Simulation summary

## AsCoO$_6$Sr$_2$ [I4/m, no. 87]
PBEsol results
remark: not the ground state
density of states N(E) averaged over approximately E$_F$ ± 0.2 eV: 0.512 states/eV per atom
spin polarisation of the electronic states near the Fermi level: -83.14 %
maximum site-projected spin moment: 2.813 Bohr magnetons